Calculated properties

rhombohedral NbSeBr [R3m, no. 160]
functional: hybrid DFT (HSE06)
sizes of the largest moments within atomic spheres (Nb): 0.49 μB

CsY(SO4)2 [P-3]
functional: DFT (r2SCAN)
nearest neighbours (S–O): 1.45 Å
nearest neighbours (Y–O): 2.24 Å
nearest neighbours (Cs–O): 3.24 Å

monoclinic TaTiS4 [C2/m, no. 12]
functional: r2SCAN+rVV10
mean Bader charge (Ti): 1.79 e
mean Bader charge (Ta): 2.06 e
mean Bader charge (S): -0.96 e

tetragonal Tl3SbBr6 [P42/m, no. 84]
functional: r2SCAN shifted to the HSE06 gap + spin-orbit coupling
computed onset above band gap: 0.20 eV
onset of direct absorption at 10 per μm: 2.80 eV
direct absorption at 589 nm: 0.00 per μm
efficiency of an ideal solar cell 0.5 μm thick by direct absorption: 11.4 %

triclinic GaSe2 [P1, no. 1]
functional: r2SCAN+rVV10
electrons per atom (filled shells, Ga 4s): 1.1
band centre from the valence band top (filled shells, Ga 4s): -7.40 eV
electrons per atom (filled shells, Ga 4p): 1.7
electrons per atom (filled shells, Se 4p): 4.3
band centre from the valence band top (filled shells, Se 4p): -3.00 eV

tetragonal Rh4TiLa2Ge3 [P-4m2, no. 115]
functional: DFT (r2SCAN)
nearest neighbours (Rh–Ge): 2.48 Å
nearest neighbours (Ti–Rh): 2.55 Å
nearest neighbours (La–Rh): 3.21 Å

cubic Fe4WTi [F-43m, no. 216]
functional: DFT (r2SCAN)
magnetisation: 1.34 T
spin polarisation at Fermi level: 49 %

monoclinic Pb3Po2I2 [C2/m, no. 12]
functional: hybrid DFT (HSE06)
computed band gap: 1.18 eV